Calculated properties

We ran PBEsol on a single Rh adatom at a B step (with a triangular microfacet), with Mn in every second site of its edge, of Rh(111) (remark: the adatom is metastable, as it's lower once it enters or rearranges the surface; the added element's arrangement is assumed) and found that its first-neighbour Rh distance at the step foot is 2.52 Å, its Bader net atomic charge at the bottom of the step is -0.13 e and its magnitude of the Hirshfeld spin moment at the step's foot is 0.09 μB.